Computed values

formula  symmetry  system  theory  remark  result
the reaction CCHC* → CHC* + C* on Rh(211) precovered with 19.7 O per nm²  -  1.07 nm² cell  harmonic transition-state theory on optB88-vdW//rev-vdW-DF2  the same calculation in rev-vdW-DF2 missed its lab check on clean surfaces' barriers; the surface itself rearranges; the layer rearranges into a higher form than its reference, and a lower one may exist; may include a further rebuilding of the surface  log10 of the forward rate constant in s⁻¹ (200 °C) -8.2; log10 of the forward rate constant in s⁻¹ (300 °C) -4.3; log10 of the forward rate constant in s⁻¹ (400 °C) -1.5
reaction Ni(EtCp)2(g) + SiH4(g) → NiSi(s) + EtCpH(g) + cyclo[C(CHCH3)CHCHCHCH](g) + 2 H2(g)  -  EtCpH: 1-ethylcyclopentadiene  rev-vdW-DF2  this method missed its lab check, putting depositions too far uphill  electronic reaction energy -0.95 eV; reaction free energy with each gas at 1 bar (200 °C) -2.30 eV; reaction free energy with each gas at 1 bar (300 °C) -2.55 eV; reaction free energy with each gas at 1 bar (400 °C) -2.81 eV
amorphous oxide of Ga and Zn in the atomic ratio 1:5  -  Zn atom (bonded to 4 O; 3.75 Å from the defect) at interstitial H (charge -1; as a hydroxyl; nearest metals Zn at 2.3 Å, Zn at 2.3 Å, Ga at 2.4 Å, Zn at 2.4 Å and Zn at 2.6 Å)  r2SCAN  such values missed their lab check; a learned potential made the glass; it may ionize in a larger cell; metals trap two of the electrons, and in HSE06 such forms are almost never as stable as charge +1; the sign means little, as η is near 1  quadrupole coupling C_Q of ⁶⁷Zn 28.8 MHz; field-gradient asymmetry η 0.98
aqueous cleavage of the Si-C bond of SiF3-C6H5 (a cluster model of a low-k film, as made or after a plasma) by HF2⁻  -  3 additional explicit H₂O, etchant at 1 mol L⁻¹, associative reaction path  ωB97M-V/SMD//B3LYP-D4  this method missed its lab check; the change with temperature is unreliable  Gibbs energy barrier at 80 °C (largest rise from the reactants or any minimum reached first) 86.4 kJ/mol; log10 of the Eyring rate per bond in s⁻¹ (80 °C, 1 mol/L of etchant) 0.1
adsorbate-free As-terminated Si(001) surface with 2×1 periodicity  -  neutral In atom on Si's site, 2.36 nm² surface cell  RPBE//r2SCAN+rVV10  r2SCAN+rVV10 missed its lab check  segregation energy from the ninth atomic layer to the second atomic layer (negative if favourable) -0.80 eV; segregation energy from the ninth atomic layer to the third atomic layer (between the dimer rows) (negative if favourable) -0.57 eV; segregation energy from the ninth atomic layer to the fourth atomic layer (between the dimer rows) (negative if favourable) -0.35 eV; segregation energy from the ninth atomic layer to the fourth atomic layer (under a dimer row) (negative if favourable) 0.29 eV; segregation energy from the ninth atomic layer to the sixth atomic layer (negative if favourable) -0.04 eV
NH2/NH-terminated β-Si3N4(0001) (6.0 NH2 nm⁻², 6.0 NH nm⁻²)  -  band of the Si-N stretch of NH2 bonded to Hf and Si (4 modes per cell) at the reacting site after the step N-HfCl3* + NH3 → N-HfCl2(NH2)* + HCl (earlier: HfCl4 binds at N-H and loses Cl as HCl), cell area 1.5 nm²  rev-vdW-DF2  not checked against measurements; the product may have lower forms; less sure, as it couples to atoms that were held  infrared intensity (per cell, field normal to the surface) 67 km/mol
Sn_Ga point defect close to the interface of amorphous Al2O3 on amorphous InGa3Zn2O8  -  0.7 Å into the amorphous InGa3Zn2O8 from interface 1, at a site bonded to 4 O, Fermi level at the VBM of amorphous InGa3Zn2O8, against grey Sn and α-Ga  r2SCAN  one site in one model; includes a wider rearrangement of the stack; not converged with the cell's size; not checked against measurements  formation energy (charge -1) 3.20 eV
amorphous mixed oxide of indium, gallium and zinc in the atomic proportions 1:2:1  -  Zn atom (bonded to 4 O; 3.27 Å from the defect) at interstitial H (charge -1; as a hydroxyl; nearest metals Ga at 2.3 Å, Ga at 2.3 Å, Zn at 2.8 Å, Zn at 3.0 Å and In at 3.0 Å)  HSE06 on r2SCAN geometries  such values missed their lab check; a learned potential made the glass; metals trap two of the electrons, and in HSE06 such forms are almost never as stable as charge +1; includes a lasting rearrangement of the glass  quadrupole coupling C_Q of ⁶⁷Zn 18.1 MHz
amorphous mixed oxide of indium, gallium and zinc in the atomic proportions 3:1:1  -  O atom (neighbours Ga at 1.85 Å (which has 4 O), In at 2.08 Å (6 O), In at 2.14 Å (5 O), In at 2.59 Å (5 O)), melt-quench model no. 8, without defects, 1 eV smearing, energy calibration from the experimental ZnO peak position  LAK with a full core hole on r2SCAN geometries  not checked against measurements; a learned potential made the glass  peak cross-section of the O K-edge absorption (1st of 2 peaks) 1.17 Mb; peak cross-section of the O K-edge absorption (2nd of 2 peaks) 0.86 Mb
InGaZnO4  No. 10  O-site N paired with O-site N, Ga/Zn row-ordered model, q = +2, S = 1, O sites with 2 Ga + 2 Zn at 1.99 Å mean and 3 In + 1 Zn at 2.12 Å mean, ≈C1 symmetry  r2SCAN on HSE06 geometries  such values missed their lab check; the ground state is unsure; not corrected for spin contamination  zero-field splitting D (spin-spin part only) 20746 MHz; size of the zero-field splitting E (spin-spin part only) 343 MHz
HfZrO4  Pc  C on O's site next to C on O's site, polar orthorhombic phase, Hf and Zr in alternate (001) planes, charge +1, spin 1/2, on the O site with 2 Hf and 2 Zr at a mean 2.19 Å and the O site with 2 Hf and 2 Zr at a mean 2.19 Å, about C1 symmetry, nucleus: Hf with 6 O at 2.03 to 2.26 Å and 1 C at 2.43 Å, 2.43 Å from the atom with the most spin  HSE06  this charge is never the stable one  net spin on the atom (in its Voronoi cell) 0.006 electrons; net d spin on the atom (in its PAW sphere) 0.004 electrons
gaseous GaH2Cl  -  name: chlorodihydridogallium  G0W0@ωB97X-D3(BJ)//ωB97X-D3(BJ)  -  binding energy of occupied level 1 (counted from the highest, with levels of like energy grouped) 11.2 eV
uncovered (110) face of tantalum  -  C atom (bonded to 3 H and Si; one of 3 alike) of intact adsorbed SiMe3Cl, at a coverage of 0.81/nm²  r2SCAN ΔSCF on r2SCAN+rVV10 geometries  its lab check passed, but had no case like this; at best metastable, as a reacted form is lower; the hole is probably overscreened in this small cell; a charge-transfer final state, so the main line may lie higher  core-level C 1s binding energy (from the Fermi level, calibrated to one measured line) 285.09 eV
amorphous SiO2 with 1.4 × 10¹⁴ free OH groups/cm²  -  etch step (*O)3Si(OH) + H2O(g) + H2O(g) → (*O)2Si(OH)2 + *OH + H2O(g) (H2O breaking the Si-O back bond, with a second H2O as the proton's relay), initial d(Si-O) = 1.62, 1.63, 1.65, 1.66 Å at the reacting Si, 1.66 Å bond broken, cell area 1.45 nm²  r2SCAN+rVV10  not checked against measurements; one patch of a glass that a learned potential made; one site of one small amorphous model; the surface is metastable, as it has a lower form  co-adsorption energy of both molecules before reaction (negative if bound) -1.44 eV; reaction energy (from the separated reactants to the separated products) -1.78 eV; reaction energy (from the separated reactants to the adsorbed products, before desorption) -2.29 eV; desorption energy of the gaseous product 0.51 eV
amorphous oxide of In and Zn in the atomic ratio 1:5  -  O atom (bonded to 1 In and 3 Zn; to 2 In and 2 Zn without the defect; 3.63 Å from the defect) at interstitial H (charge -1; as H on metal; nearest metals Zn at 1.7 Å, In at 1.9 Å, Zn at 2.7 Å, Zn at 2.8 Å and Zn at 3.0 Å)  r2SCAN  not checked against measurements; a learned potential made the glass; usually not the lowest form at this charge; includes a lasting rearrangement of the glass; without the cell's charged background, about 0.2 eV higher per unit of positive charge; with the core hole its sign may differ  initial-state O 1s binding-energy shift (relative to its element's mean in the defect-free film) -0.52 eV; initial-state O 1s binding-energy shift (relative to the same atom without the defect) -0.32 eV
C  No. 227  substitutional Sn dopant paired with a substitutional Mg dopant, most stable geometry for each charge state  HSE06  -  transition level above valence band (+1/0) 0.77 eV; pressure coefficient of the transition level's height above the valence band (+1/0) 2 meV/GPa; pressure coefficient of the transition level's depth below the conduction band (+1/0) 4 meV/GPa
bare (110) surface of RuO2  -  ordered monolayer of the phosphonic acid C18H39O3P (R-PO(OH)2 → RPO3H* + H*, R = octadecyl, H* on a surface anion)  optB88-vdW on rev-vdW-DF2 geometries  not checked against measurements; r2SCAN+rVV10's magnetism here may be an artefact; a small difference, which magnifies errors; at one density or more, a proton has passed between the heads, so the equation gives their average form; at one density or more, without spin, though the layer may be magnetic  reaction energy per added molecule (on going from 2.55 to 3.40 per nm², negative if favourable) -3.7 eV
dimerized Si(100) slab (2×1 reconstruction, one terminal H per dimer atom)  -  band of the C-N stretch of N bonded to C and Mo (mixed with the symmetric Mo-N stretch of N bonded to C and Mo; the highest in wavenumber of 3 such; one mode per cell) at the reacting site after the step Si-H* + Mo(NtBu)2(NMe2)2 → Si-Mo(NtBu)2(NMe2)* + HNMe2, cell area 1.2 nm²  PBEsol  the product may have lower forms  harmonic wavenumber 1243 cm-1
a Ga vacancy near the interface of HfO2 on GaN(0001)  -  0.9 Å into the GaN from interface 1, the Ga face, (0001), of GaN against HfO2, at a site bonded to 3 N + 1 O  HSE06  one site in one model; the defect moves or rebonds away from this site; includes a wider rearrangement of the stack; not converged with the cell's size; this method missed its lab check; includes rebonding  vertical level above valence band of GaN (charge +3 to +2) 3.61 eV; relaxation energy after the vertical transition (charge +3 to +2) 1.75 eV; vertical level above valence band of GaN (charge +2 to +3) 0.35 eV; relaxation energy after the vertical transition (charge +2 to +3) 1.51 eV; mass-weighted displacement ΔQ between the charge states (+3/+2) 10.3 amu^½ Å
PtAl2  No. 225  F bound to the Al vacancy  RPBE on rescaled r2SCAN geometries  not checked against measurements; the lowest interstitial has a host atom off its site, which may take a high barrier to reach; in the undisturbed crystal it would dissolve less, bind to vacancies more strongly and perhaps move faster  log10 of the vacancies per host atom needed to trap half of the F (100 °C) -5.1; log10 of the vacancies per host atom needed to trap half of the F (400 °C) -2.9; log10 of the vacancies per host atom needed to trap half of the F (800 °C) -1.9
Ge  Fd-3m  ordered alloy with Mg on 1 of 16 Ge sites, neutral Ge15Mg cell of symmetry F-43m, in tension along [111], other stresses relaxed  r2SCAN  -  transverse strain (perpendicular to the load and to [1-10], at 15% tensile strain) -2.6 %; transverse strain (perpendicular to the load and to [1-10], at 17.5% tensile strain) -2.8 %; transverse strain (perpendicular to the load and to [1-10], at 20% tensile strain) -3.0 %
water attack facilitated by H3PO4(aq) on the SiN_x model cluster Si(NH2)3-N(SiH3)2 with rupture of the Si–N bond  -  3 additional explicit water molecules, 1 M etchant, associative pathway, not the lowest path found  LC-ωPBE-D3(BJ)/SMD//B3LYP-D4  this method missed its lab check; ωB97M-V's Si-N barriers are far below those from measured etch rates  Gibbs energy barrier at 25 °C (largest rise from the reactants or any minimum reached first) 63.0 kJ/mol
B3 AlAs  -  Al vacancy paired with As-site Te, most stable geometry for each charge state  DD-r2SCAN  not checked against measurements  relaxation volume (charge -1, Fermi level at the valence band top) 0.3 Å³; relaxation volume (charge -1, Fermi level at the conduction band bottom) 3.2 Å³; slope of the formation energy with tensile biaxial strain in the (001) plane (charge -1, Fermi level at the valence band top, minimum over orientations) -10 meV/%; slope of the formation energy with tensile biaxial strain in the (001) plane (charge -1, Fermi level at the valence band top, maximum over orientations) 3 meV/%; slope of the formation energy with tensile strain under uniaxial stress along [110] (charge -1, Fermi level at the valence band top, minimum over orientations) -27 meV/%; slope of the formation energy with tensile strain under uniaxial stress along [110] (charge -1, Fermi level at the valence band top, maximum over orientations) 16 meV/%
hydroxylated m-HfO2 (001) facet with 7.6 bridging OH groups per nm²  -  ordered monolayer of the aminosilane C22H49NSi (O-H* + R-SiMe2(NMe2) → O-SiMe2R* + HNMe2, R = octadecyl), molecular coverage 2.53 nm⁻², 2 per periodic cell  BEEF-vdW on rev-vdW-DF2 geometries  not checked against measurements  reaction energy per molecule (from the uncoated surface and the gas, negative if favourable) -1.75 eV